WC gives the (110) surface of TaRu2In (space group Fm-3m) (t_film = 4.5 Å) a work function of 4.70 eV.
GGA-PBEsol gives the (11-20) surface of Ba6IrPt (space group R-3) (t_film = 11.4 Å) a work function of 2.24 eV.
DFT-LDA gives the (10-10) surface of Hf3RhCo2Al3 (space group P-62m) (t_film = 5.9 Å) a work function of 3.88 eV.
GGA-PBEsol predicts that the (100) surface of CaPdAlSi2 (space group I-4m2) (4.1 Å film) has a work function of 3.95 eV.
GGA-PBEsol predicts that the (0001) surface of Ti4Al3 (space group P63/m) (9.0 Å film) has a work function of 4.40 eV.
r²SCAN+SOC gives the (10-10) surface of ScAuIn (space group P-62m) (t_film = 17.6 Å) a work function of 4.44 eV.
r²SCAN predicts that the (110) surface of HfZrMoIr (space group F-43m) (9.2 Å film) has a work function of 4.28 eV.
GGA-PBEsol gives a (10-10)-oriented film of Co2Ni2Cu (thickness: approx. 8 Å, indexing: ordered cell, substitution: Pt for outermost Ni) a work function of 4.81 eV.
HSE predicts that the (100) surface of CoCrAs2 (space group Pmn21) (t_film = 10.4 Å) (remark: doubtful) has a work function of 4.74 eV.
r²SCAN+SOC gives the (110) surface of Ti2NbPd (space group P4/mmm) (t_film = 6.7 Å) a work function of 4.14 eV.
r²SCAN-L gives the (0001) surface of In2Se (space group P63/mmc) (t_film = 22.5 Å) a work function of 3.40 eV.
r²SCAN predicts that a (11-20)-oriented film of La2PtPd (approximately 8 Å thick, {110} in cubic notation, with lutetium replacing the outermost lanthanum) has a work function of 3.76 eV.
r²SCAN+SOC predicts that the (101) surface of Hf4CuP (space group P4/mcc) (t_film = 8.1 Å) has a work function of 3.65 eV.
GGA-PBEsol gives the (10-10) surface of ScRuIn (space group P-62m) (t_film = 10.9 Å) a work function of 4.28 eV.
r²SCAN predicts that the (10-11) surface of Nb6Cu7 (space group R-3m) (t_film = 4.2 Å) has a work function of 4.09 eV.
HSE gives a (101)-oriented film of VCu2 (approximately 10 Å thick, {331} in cubic notation, with nickel replacing the outermost copper) a work function of 4.30 eV.
TASK gives the (010) surface of Sc2WBiO8 (space group Cmmm) (10.3 Å film) a work function of 5.84 eV.
GGA-PBEsol gives the (101) surface of Fe5Co4Pd (space group P4/m) (10.4 Å film) a work function of 4.33 eV.
r²SCAN predicts that a (100)-oriented film of CaAu2In2 (thickness: approx. 9 Å, indexing: ordered cell, substitution: Ge for outermost In) has a work function of 3.98 eV.
r²SCAN predicts that the (010) surface of Mg2NiGa3 (space group Cmcm) (t_film = 12.7 Å) has a work function of 3.97 eV.
GGA-PBEsol gives the (110) surface of PdZn5 (space group Amm2) (4.6 Å film) a work function of 4.54 eV.
HSE gives the (10-10) surface of LaPdPb (space group P-62m) (6.7 Å film) a work function of 2.90 eV.
GGA-PBEsol gives the (100) surface of AgSnBi (space group I4mm) (6.7 Å film) a work function of 4.12 eV.
DFT-LDA predicts that a (10-10)-oriented film of CoAuSn4 (slab thickness ca. 8 Å, Miller indices {211} referred to the underlying cubic lattice) has a work function of 4.47 eV.
BEEF-vdW gives the (110) surface of full-Heusler MnCo2Al (t_film = 9.9 Å) a work function of 4.89 eV.
HSE gives the (10-10) surface of ScRu3Sn2 (space group P-3m1) (t_film = 7.8 Å) a work function of 3.95 eV.
r²SCAN+SOC gives the (100) surface of ZrIrP (space group Pnma) (t_film = 16.2 Å) a work function of 4.57 eV.
v2-sregTM predicts that the (11-20) surface of CaPtP (space group P-6m2) (16.1 Å film) has a work function of 3.91 eV.
r²SCAN+SOC predicts that the (100) surface of Ta2MoSi2 (space group P4/mbm) (13.1 Å film) has a work function of 4.54 eV.
HSE predicts that the (10-10) surface of Hf2AsP (space group R-3m) (t_film = 4.3 Å) has a work function of 4.07 eV.
r²SCAN predicts that the (110) surface of Mg2La3In (space group P4/mmm) (t_film = 8.3 Å) has a work function of 3.26 eV.
BEEF-vdW gives the (110) surface of RhCoNiAl3 (space group P4mm) (t_film = 4.1 Å) a work function of 4.94 eV.